Simulation summary

Within HSE06@PBE, BaPbZr2O6 (Amm2) is found to have a theoretical band gap E_g of 5.10 eV.
Within r2SCAN, Be3CdO4 (I-42m) is found to have a harmonic mean of the directional hole effective masses of 2.295 m₀.
Within LDA, Cu2OF2 (C2/m) (cell parameters taken from Sn2OF2) is found to have a max. atomic spin moment m_s of 0.000 μB.
Within PW91, Co5Pd3 (P-6m2) (remark: doubtful: it includes the strain energy of another functional's geometry) is found to have a ΔE_f of 0.08 eV atom⁻¹.